- HfVO3 in No. 161, temperature: 300: Boltzmann equation in r2SCAN+U (remark: without scattering by spins) r2SCAN+U direction-averaged lattice thermal conductivity κL at 300 K 19.1 W/mK, r2SCAN+U BTE phonon thermal conductivity κph in the direction of poorest heat conduction at 300 K 17.67 W/mK, lattice thermal conductivity anisotropy κ_max/κ_min at 300 K (r2SCAN+U, BTE) 1.24
- V2SiO4 in No. 227, temperature: 300, grain: 20: r2SCAN+U (remark: without scattering by spins) maximum directional κL at 300 K from the r2SCAN+U phonon Boltzmann transport equation 35.50 W/mK, orientation-averaged κph at 300 K with all elements monoisotopic (Boltzmann transport, r2SCAN with a Hubbard U correction) 35.57 W/mK, κph,a (300 K, r2SCAN+U BTE) 35.50 W/mK, b-axis lattice thermal conductivity κl at T = 300 K from Boltzmann transport theory at the r²SCAN+U level 35.50 W/mK, lattice thermal conductivity along the c axis at 300 K (BTE, r2SCAN+U) 35.50 W/mK
- CsLu(SeO3)I2 in No. 11: HSE06 hybrid DFT calculated minimum vertical gap between the valence and conduction bands 5.06 eV, calculated electronic band gap Eg with SOC included 4.75 eV, ρ 4.90 g/cm3, E_hull (compound itself excluded from the hull) 35 meV/atom
- Ti2NbO3 in No. 189: r2SCAN+U magnetic moment 0.0 μB per atom
- ScWB4 in No. 55, temperature: 600, bands: hse06, doping: 20: r2SCAN's bands fitted to HSE06's (with spin-orbit coupling) band gap Eg used in the calculation (HSE06 including spin–orbit interaction, overlap counted as negative) 0.32 eV
- Na4Cu2GeSbS2 in No. 139: vdW-DF3-opt2 ΔEf -0.4 eV/atom
- YScZr2N4 in No. 123: r2SCAN meta-GGA magnetic moment 0.0 μB per atom
- Ti2W3Al in No. 166: r2SCAN meta-GGA average volume per atom 17 Å³/atom